Calculated properties

## Hf₃TaAs (Pm3̄m, No. 221)
PBEsol results
calculated band-gap energy: 0.0 eV